Calculated properties

- MnBr<sub>2</sub>, 2D sheet, both in-plane lattice constants changed by +1%: DFT (r2SCAN) electron affinity χ 3.86 eV
- SnPtS<sub>4</sub>, 2D sheet: DFT (PBEsol) electron affinity χ 4.89 eV
- WMoS4, sheet, -0.75% biaxial strain in its plane: DFT (r2SCAN) electron affinity χ 4.13 eV
- SnScSbTe4, sheet: HSEsol (remark: doubtful) electron affinity χ 3.90 eV